Calculated properties

bare (0001) β-Si3N4, surface N atom (bonded to H and 2 Si; 0.3 Å below the adsorbate-free surface's top heavy atom) beside reacted H2S (split into SH (on Si) and H (on N)), surface coverage 0.67 nm⁻²
functional: r2SCAN on r2SCAN+rVV10 geometries
remark: the surface is metastable, as it has a lower form; other products may be lower
net Bader charge of the nitrogen atom in the ground state: -1.98 e
Bader charge on core-ionised N, counting the hole's positive charge: -1.56 e